transition-state theory on rev-vdW-DF2//r2SCAN+rVV10 predicts that dimethylbis(methylcyclopentadienyl)hafnium adsorbed on a full inhibitor layer of acetylacetone (enol) (bound by Hacac + OH* → C5H7O2* + H2O; 3.3 per nm²) on a-HfO2 with a surface OH coverage of 6.7 per nm² (simulation cell cross-section 1.19 nm²) (remark: not checked against measurements; one patch of a glass that a learned potential made; with estimated vibrations) has a log10 of the molecular desorption rate constant in s⁻¹ at 150 °C of 12.1.
transition-state theory on optB88-vdW//r2SCAN+rVV10 predicts that bis(ethylcyclopentadienyl)ruthenium adsorbed on a full inhibitor layer of 1-octanethiol (bound by OctSH → C8H17S* + ½ H2; 5.6 per nm²) on bare TiN(100) (1.78 nm² cell) (remark: not checked against measurements; its electronic state is in doubt; with estimated vibrations) has a log10 of the molecular desorption rate constant in s⁻¹ at 150 °C of 11.7 and a log10 of the molecular desorption rate constant in s⁻¹ at 250 °C of 13.0.